Calculated properties

Task: estimate the SevenNet-l3i5+D3(BJ) (machine-learned potential) result for Si11GeN16 in P1 (+2% [001] uniaxial strain, lateral dimensions fixed).
Answer: strain energy Es 5.079 meV per atom and longitudinal stress in uniaxial tension (+) or compression (−) 7.574 GPa

Q: What does GFN1-xTB (tight binding) give for InAlP2 in P-4m2 (-1% [110] uniaxial strain)?
A: The strain energy Es is 0.417 meV per atom and the longitudinal stress in uniaxial tension (+) or compression (−) is -0.557 GPa.

Task: estimate the DFT-PBE result for AuTe2I in Pmma (-2% biaxial strain in the (001) plane).
Answer: strain energy Es 3.945 meV per atom and mean in-plane normal stress in the tension-positive convention -0.984 GPa

Q: What does GFN1-xTB (tight binding) give for c-boron nitride (-2.4% isotropic strain within the (001) plane)?
A: The strain energy Es is 18.74 meV per atom and the mean in-plane normal stress in the tension-positive convention is -22.00 GPa.

Q: What does MACE-MPA-0 (machine-learned potential) give for Mn2FeO3 in P2/m (-2.25% biaxial strain parallel to (001), zero out-of-plane strain)?
A: The strain energy Es is 14.37 meV per atom and the mean in-plane normal stress in the tension-positive convention is -9.164 GPa.

Task: estimate the DFT (LDA) result for Hg2Zn5S6Te in R3m (+1% isotropic strain within the (0001) plane).
Answer: strain energy Es 1.502 meV per atom and mean in-plane normal stress in the tension-positive convention 1.096 GPa

Q: What does DFT-PBE give for zinc-blende CdTe in F-43m (+2% biaxial strain in the (111) plane) (remark: doubtful)?
A: The strain energy Es is 5.260 meV per atom.

Task: estimate the revPBE+D3(BJ) result for tetragonal SiS2 in I-42d (+1.6% biaxial strain in the (001) plane) (remark: doubtful: it relaxed to a cell whose proportions differ from the given one's by over 8%).
Answer: strain energy Es 0.781 meV per atom and mean in-plane normal stress in the tension-positive convention 0.386 GPa

Task: estimate the PBE+D3(BJ) result for HfNCl in R-3m (+0.8% biaxial strain in the (0001) plane).
Answer: strain energy Es 1.688 meV per atom and mean in-plane normal stress in the tension-positive convention 1.960 GPa

Q: What does MACE-MPA-0 (machine-learned potential) give for Nb5O12 in C2 (+1.6% biaxial strain in the (100) plane) (remark: doubtful: it relaxed to a cell whose proportions differ from the given one's by over 8%)?
A: The strain energy Es is 1.718 meV per atom and the mean in-plane normal stress in the tension-positive convention is 1.001 GPa.

Task: estimate the r2SCAN+rVV10 result for boron monoarsenide in P63/mmc (+3% biaxial strain parallel to (0001), zero out-of-plane strain).
Answer: strain energy Es 43.41 meV per atom and mean in-plane normal stress in the tension-positive convention 11.70 GPa

Q: What does PET-OMat-S (machine-learned potential) give for cubic diamond (carbon) (-1% isotropic strain within the (001) plane)?
A: The strain energy Es is 4.169 meV per atom and the mean in-plane normal stress in the tension-positive convention is -11.66 GPa.